Formula  Symmetry  Theory  Result
CaY$_{2}$Cu$_{2}$AgIn$_{3}$  Amm2, no. 38  DFT-r2SCAN  resistivity–mean free path product along the worst axis 27.3 ×10⁻¹⁶ Ω m²
Ca$_{4}$RhGe  C2/c, no. 15  DFT-r2SCAN  resistivity–mean free path product along the worst axis 47.0 ×10⁻¹⁶ Ω m²; spin polarization P of the electric current 2 %
BaAu$_{2}$Al$_{2}$  C2/c, no. 15  DFT-r2SCAN  resistivity–mean free path product along the worst axis 33.1 ×10⁻¹⁶ Ω m²
PtCu3Zn4  Pmma  DFT-r2SCAN  resistivity–mean free path product along the worst axis 10.3 ×10⁻¹⁶ Ω m²
brownmillerite-type Ca$_{2}$MnGaO$_{5}$  Pnma, no. 62  r²SCAN+U  resistivity–mean free path product along the worst axis 170 ×10⁻¹⁶ Ω m²; spin polarization P of the electric current 100 %
PaCoAl  P$\bar{6}$2m, no. 189  DFT-r2SCAN  resistivity–mean free path product along the worst axis 39.3 ×10⁻¹⁶ Ω m²
La$_{3}$RhAuO  P2$_{1}$/m, no. 11  DFT-r2SCAN  resistivity–mean free path product along the worst axis 57.4 ×10⁻¹⁶ Ω m²
K$_{3}$CaF$_{6}$  P2$_{1}$/c, no. 14  DFT-r2SCAN  resistivity–mean free path product along the worst axis 471 ×10⁻¹⁶ Ω m²; spin polarization P of the electric current -100 %
Ca6Pd2In  Immm  DFT-r2SCAN  resistivity–mean free path product along the worst axis 45.5 ×10⁻¹⁶ Ω m²; spin polarization P of the electric current -15 %
Sc$_{8}$AsP$_{3}$Se$_{4}$  R$\bar{3}$m, no. 166  DFT-r2SCAN  resistivity–mean free path product along the worst axis 26.6 ×10⁻¹⁶ Ω m²
Ca2Cu4Zn3Ga  P-4m2  DFT-r2SCAN  resistivity–mean free path product along the worst axis 18.9 ×10⁻¹⁶ Ω m²
Ta$_{4}$Ir$_{5}$Ga  Pmmm, no. 47  DFT-r2SCAN  resistivity–mean free path product along the worst axis 24.4 ×10⁻¹⁶ Ω m²
Ir$_{2}$TaIn  P4/mmm, no. 123  DFT-r2SCAN  resistivity–mean free path product along the worst axis 9.87 ×10⁻¹⁶ Ω m²
CaNi8In3  R3m  DFT-r2SCAN  resistivity–mean free path product along the worst axis 51.5 ×10⁻¹⁶ Ω m²
Y$_{3}$NiZn$_{2}$  Pnma, no. 62  DFT-r2SCAN  resistivity–mean free path product along the worst axis 39.9 ×10⁻¹⁶ Ω m²
MnPt$_{3}$Cu  Cmcm, no. 63  DFT-r2SCAN  resistivity–mean free path product along the worst axis 18.9 ×10⁻¹⁶ Ω m²
Mn$_{2}$FeGeC  C2/m, no. 12  DFT-r2SCAN  resistivity–mean free path product along the worst axis 22.7 ×10⁻¹⁶ Ω m²
La5RhIr2  Cmcm  DFT-r2SCAN  resistivity–mean free path product along the worst axis 124 ×10⁻¹⁶ Ω m²
Sr3CaPd8  R3m  DFT-r2SCAN  resistivity–mean free path product along the worst axis 30.4 ×10⁻¹⁶ Ω m²
NbRh$_{5}$Ge  P4/mmm, no. 123  DFT-r2SCAN  resistivity–mean free path product along the worst axis 12.6 ×10⁻¹⁶ Ω m²
SrCu2GaSe4  I-42m  DFT-r2SCAN  resistivity–mean free path product along the worst axis 59.9 ×10⁻¹⁶ Ω m²
Y$_{8}$Ge$_{5}$Se  I$\bar{4}$, no. 82  DFT-r2SCAN  resistivity–mean free path product along the worst axis 45.9 ×10⁻¹⁶ Ω m²; spin polarization P of the electric current 91 %
Nb$_{4}$CN  C2/m, no. 12  DFT-r2SCAN  resistivity–mean free path product along the worst axis 12.7 ×10⁻¹⁶ Ω m²
BaMgPtGe$_{2}$  I$\bar{4}$m2, no. 119  DFT-r2SCAN  resistivity–mean free path product along the worst axis 23.6 ×10⁻¹⁶ Ω m²